[GGA-PBEsol] Fe3 Ni3 Pt2 (Pmmm): maximum first-shell Pt–neighbour separation r_max = 2.580 angstrom